Compound  Symmetry  Functional  Atomic volume [Å³ per atom]
BaSnOsO6  C2  SevenNet-0 (machine-learned potential)  16.3
Sc<sub>2</sub>O  P-3m1, trigonal  PBEsol  15.2
Al<sub>3</sub>InP<sub>3</sub>Sb  Cm, monoclinic  r2SCAN  23.8
Rh<sub>2</sub>LaSi<sub>2</sub>  I4/mmm, tetragonal  r2SCAN  17.6
CaSr<sub>2</sub>BN<sub>3</sub>  P4/mmm, tetragonal  r2SCAN  16.5
Ag<sub>5</sub>Mg  Amm2, orthorhombic  SevenNet-l3i5 (machine-learned potential)  18.1
Ga<sub>3</sub>AlCu<sub>4</sub>Te<sub>8</sub>  C2, monoclinic  SevenNet-0 (machine-learned potential)  28.1
Sn<sub>4</sub>ZnCo<sub>2</sub>  R-3m, rhombohedral  PBEsol  18.7
Ag<sub>2</sub>CaSi<sub>2</sub>  Fmmm, orthorhombic  PET-MAD-S 1.6 (machine-learned potential)  19.1
Fe<sub>2</sub>La<sub>2</sub>CSi<sub>2</sub>  C2/m, monoclinic  HSE06  17.4
CsBrF  I4/mmm, tetragonal  r2SCAN  30.9
RhIr<sub>2</sub>CoY<sub>2</sub>  C2/m, monoclinic  LDA  16.3